{"formula": "VCr2Ga", "sg": "P42/mmc, no. 131", "xc": "DFT (r2SCAN)", "plasma frequency [eV]": 2.58, "rms Fermi velocity [×10⁵ m/s]": 2.91, "resistivity times mean free path [×10⁻¹⁶ Ω m²]": 22.5, "lowest plasma frequency [eV]": 2.51, "highest plasma frequency [eV]": 2.61, "resistivity times mean free path along best axis [×10⁻¹⁶ Ω m²]": 20.9}
{"formula": "La2AgO", "sg": "Cmcm, no. 63", "xc": "DFT (r2SCAN)", "plasma frequency [eV]": 2.36, "rms Fermi velocity [×10⁵ m/s]": 2.72, "resistivity times mean free path [×10⁻¹⁶ Ω m²]": 27.2, "lowest plasma frequency [eV]": 1.65, "highest plasma frequency [eV]": 2.97, "resistivity times mean free path along best axis [×10⁻¹⁶ Ω m²]": 16.5}
{"formula": "Ti2Ni2IrPtGa2", "sg": "Pm", "xc": "DFT (r2SCAN)", "plasma frequency [eV]": 3.17, "rms Fermi velocity [×10⁵ m/s]": 2.95, "resistivity times mean free path [×10⁻¹⁶ Ω m²]": 15.5, "lowest plasma frequency [eV]": 2.28, "highest plasma frequency [eV]": 3.81, "resistivity times mean free path along best axis [×10⁻¹⁶ Ω m²]": 11.0}
{"formula": "Sr3N", "sg": "P63/mcm", "xc": "r2SCAN+rVV10", "plasma frequency [eV]": 2.06, "rms Fermi velocity [×10⁵ m/s]": 3.61, "resistivity times mean free path [×10⁻¹⁶ Ω m²]": 44.2, "lowest plasma frequency [eV]": 2.03, "highest plasma frequency [eV]": 2.08, "resistivity times mean free path along best axis [×10⁻¹⁶ Ω m²]": 42.6}